compound	space group	case	functional	remark	transition level above valence band (+1/-1) [eV]	transition level below conduction band (+1/-1) [eV]
DyAl3Cl12	No. 151	H(i) center	HSE06 hybrid DFT	4f levels left out	2.94	2.77